Calculated properties

LC-ωPBE gives Mg2GeSe4 (space group Fd-3m) a calculated smallest direct gap of 5.054 eV. Experiment gives Mg2GeSe4 (orthorhombic, Pnma) a band gap of 2.02 eV (single crystal).
r²SCAN predicts that Zn4SiGe3O12 (space group Cm) ((010) in-plane biaxial strain of +1%) has a calculated smallest direct gap of 3.312 eV.